crystal  space group  system  theory  median vg of heat-carrying phonons along the κ_max direction [km/s]  median phonon lifetime (heat-carrying modes, κ_max direction) [ps]
RbVP2S7  C2  calculated at 600 K  r²SCAN+rVV10  1.3  0.65
Bi4Te3Se3  Cm  at 300 K  r²SCAN+rVV10  1.2  24